DFT results

formula, symmetry, case, functional, net spin magnetization integrated over the cell [μB], highest spin magnetic moment among all atomic sites [μB]
Al1 Ge1 La1 O5, "C2/c, #15", "v_La^0, 32-atom cell", AM05, 3, 0.733